Simulation summary

Ac3 Cu2 Ga1 O9 in P-3m1, No. 164 was studied in r2SCAN shifted to the HSE06 gap, where its static index of refraction (electronic only) equals 2.85, its high-frequency dielectric constant ε∞ equals 8.11, its RI at 589 nm equals 3.88, its birefringence Δn at long wavelengths equals 0.003, its birefringence (λ = 589 nm) equals 0.166 and its direct absorption edge (α = 1 μm⁻¹) equals 1.70 eV.

Within DFT (r2SCAN), Ge2 Ir1 Pd1 Sr1 in I-4m2, No. 119 is found to have a mean atomic volume of 19.5 Å3/atom.

Within r2SCAN+rVV10, ZrBi2 in Pnnm is found to have a 4d orbital population per Zr atom (occupied states) of 3.2, an occupied Zr 4d band centre relative to EF of -2.13 eV, a 6s orbital population per Bi atom (occupied states) of 1.7, an occupied Bi 6s band centre relative to EF of -11.20 eV, a 6p orbital population per Bi atom (occupied states) of 3.3 and an occupied Bi 6p band centre relative to EF of -3.02 eV.

Within r2SCAN+rVV10, C12H24Cl2CuMn2N4O8 in P-1, No. 2 is found to have a calculated bandgap energy of 1.00 eV.

Within r2SCAN+rVV10, Pa2Se4I in Ima2 is found to have a magnetization of 0.057 T and a spin polarization of the density of states at the Fermi level of 100 %.

Within hybrid DFT (HSE06), Cd1 Cl9 Cr2 K3 in P-3m1, No. 164 is found to have a largest absolute integrated magnetization in any Cr atomic sphere of 3.49 μ_B.

Within DFT (r2SCAN), Sc6AuGa5 in Cmmm is found to have a Sc 3d PDOS at EF (states/eV/Sc atom) of 0.85, an Au 5d PDOS at EF (states/eV/Au atom) of 0.27, a Ga 4s PDOS at EF (states/eV/Ga atom) of 0.032 and a Ga 4p PDOS at EF (states/eV/Ga atom) of 0.22.

Ca1 Pd3 Zn2 in P6/mmm, No. 191 was studied in DFT (r2SCAN), where its Re εr at 633 nm wavelength equals -5.4 and its ε2 at 633 nm equals 19.

Cl6 F1 Li4 V1 in R3m, No. 160 was studied in r2SCAN+U, where its valence band effective density of states Nv at 300 K equals 3.1e+20 cm⁻³, its E(VB) − E(VB−1) in the spin channel of the valence-band maximum equals 0.07 eV and its ΔE to VB top of opposite spin equals 0.70 eV.

Sr3Ca12La in P4/mmm was studied in DFT (r2SCAN), where its largest local spin moment inside an integration sphere equals 0.92 μ_B.

Within r2SCAN+U shifted to the HSE06 gap, B2 Co3 O6 in P2_12_12, No. 18 is found to have an index of refraction along a at a wavelength of 589 nm of 1.90, an index of refraction along b at a wavelength of 589 nm of 1.87 and a refractive index nc at 589 nm of 1.87. As measured, B2 Co3 O6 (Pnnm) has a refractive index of 1.84 (at 589 nm, least principal value) and a refractive index of 1.89 (at 589 nm, greatest principal value).

B1 Cl12 Sc7 in R3, No. 146 was studied in DFT (r2SCAN), where its magnetic moment equals 0.00 μB/atom.

Ca1 La1 Ru2 Sn2 in P4mm, No. 99 was studied in DFT (r2SCAN), where its 5d orbital population per La atom (occupied states) equals 2.1, its occupied La 5d band centre relative to EF equals -2.28 eV, its 4f orbital population per La atom (occupied states) equals 0.2, its occupied La 4f band centre relative to EF equals -1.65 eV, its 4d orbital population per Ru atom (occupied states) equals 7.6 and its occupied Ru 4d band centre relative to EF equals -1.98 eV.

Within r2SCAN+rVV10, Ca2 Cl7 Fr3 in I4/mmm, No. 139 is found to have a basal-plane hole effective mass of 6.1 m₀ and a mh* along c of 18 m₀.

Within r2SCAN shifted to the HSE06 gap + spin-orbit coupling, F4 O2 Rb2 U1 in C2/m, No. 12 is found to have a n (λ = 589 nm, E at 36° to c) of 1.52, an index of refraction along b at a wavelength of 589 nm of 1.55 and an index of refraction at 589 nm along a principal axis tilted 38° from a of 1.68.

Ba1 Ga2 Se2 Te2 in Cccm, No. 66 was studied in r2SCAN+rVV10 shifted to the HSE06 gap, where its static index of refraction (electronic only) equals 2.55, its high-frequency dielectric constant ε∞ equals 6.52, its RI at 589 nm equals 2.80, its birefringence Δn at long wavelengths equals 0.321, its birefringence (λ = 589 nm) equals 0.440 and its direct absorption edge (α = 1 μm⁻¹) equals 2.73 eV.

Ca3Ga3SbSi2O14 in P321 was studied in DFT (r2SCAN), where its electron band mass equals 0.47 m₀.

Within r2SCAN+U+rVV10, TaVI6 in P-31m is found to have a depth of the opposite-spin VBM below the overall VBM of 0.85 eV and a fully spin-polarised energy range at the bottom of the conduction band of 0.27 eV.

Within DFT (r2SCAN), TiMnIr2 in P4/mmm is found to have a density of states at the Fermi level of 0.31 per eV per atom.

Within DFT (r2SCAN), K2IrOs3O12 in C2 is found to have a 3p orbital population per K atom (occupied states) of 6.0, an occupied K 3p band centre relative to EF of -13.43 eV, a 5d orbital population per Ir atom (occupied states) of 6.6, an occupied Ir 5d band centre relative to EF of -3.73 eV, a 5d orbital population per Os atom (occupied states) of 5.1 and an occupied Os 5d band centre relative to EF of -5.28 eV.

SrLaZn4 in Imm2 was studied in DFT (r2SCAN), where its lightness (L*) equals 83, its CIE a* equals 0.00, its CIE 1976 b* coordinate equals 3 and its C* (CIELAB color) equals 3.

ZnPuF5 in C2/c was studied in DFT (r2SCAN), where its mean atomic volume equals 15.7 Å3/atom.

ScAg7Zn5 in Imm2 was studied in DFT (r2SCAN), where its volume-normalized absorption cross section of a small nanosphere in water (400–700 nm) equals 20 μm²/μm³ and its volume-normalized absorption cross section of a small nanosphere in water (700–1350 nm) equals 2.9 μm²/μm³.

Ag1 Au1 Se2 in P2_1/c, No. 14 was studied in DFT (r2SCAN), where its density of states at the Fermi level equals 0.23 per eV per atom.

Mg5 Sr4 Y1 in P4/mmm, No. 123 was studied in DFT (r2SCAN), where its density of states at the Fermi level equals 0.84 per eV per atom.

Within r2SCAN+rVV10, Mn5Te8 in P-3m1 is found to have a calculated bandgap energy of 0.00 eV.

Within DFT (r2SCAN), Ag1 B2 K1 Pt6 in P6/mmm, No. 191 is found to have an avg. Bader charge (K) of 0.70 e, an avg. Bader charge (Pt) of -0.32 e, an avg. Bader charge (Ag) of 0.34 e and an avg. Bader charge (B) of 0.45 e.

Bi4 Fe5 La1 O15 in P1, No. 1 was studied in r2SCAN+U, where its 5d orbital population per La atom (occupied states) equals 1.1, its centre of gravity of the occupied La 5d states with respect to the top of the valence band equals -3.07 eV, its 4f orbital population per La atom (occupied states) equals 0.2, its centre of gravity of the occupied La 4f states with respect to the top of the valence band equals -2.15 eV, its 6s orbital population per Bi atom (occupied states) equals 1.8 and its centre of gravity of the occupied Bi 6s states with respect to the top of the valence band equals -8.40 eV.

Pb1 Sc2 Te4 in Cmcm, No. 63 was studied in r2SCAN+rVV10, where its centre of gravity of the occupied Te 5s states with respect to the top of the valence band equals -10.99 eV, its 5p orbital population per Te atom (occupied states) equals 4.6 and its centre of gravity of the occupied Te 5p states with respect to the top of the valence band equals -2.47 eV.

Ga1 Nb5 in Cmmm, No. 65 was studied in DFT (r2SCAN), where its Im ε_inter at ħω = 0.5 eV equals 115, its Im ε_inter at ħω = 0.75 eV equals 66, its Im ε_inter at ħω = 1 eV equals 48, its Im ε_inter at ħω = 1.25 eV equals 38, its Im ε_inter at ħω = 1.5 eV equals 36 and its Im ε_inter at ħω = 2 eV equals 27.

Within r2SCAN shifted to the HSE06 gap, Al1 Ge1 Tc1 in I4mm, No. 107 is found to have a real part of the refractive index at 589 nm with the electric field perpendicular to c of 4.66 and a refractive index nc at 589 nm of 5.13.

CoRh4CuGa2 in P4/mmm was studied in DFT (r2SCAN), where its ρλ along the worst axis equals 17.9 ×10⁻¹⁶ Ω m² and its spin polarization of the current equals 53 %.